Calculated properties

Formula  System  Method  Remark  ⁷¹Ga NMR quadrupolar coupling parameter C_Q [MHz]
amorphous phase of InGaZnO₄ (270 K/ps quench)  Ga atom (bonded to 5 O; to 4 O without the defect; 3.98 Å from the defect) at an O vacancy holding one H (charge -1; as H on metal; the missing O was bonded to 1 In and 3 Zn; nearest metals In at 1.6 Å, In at 1.8 Å, Zn at 2.0 Å, Zn at 3.6 Å and In at 3.9 Å)  HSE06 on r2SCAN geometries  such values missed their lab check; a learned potential made the glass; metals trap two of the electrons, and in HSE06 such forms are almost never as stable as charge +1; includes a lasting rearrangement of the glass; the sign means little, as η is near 1  20.3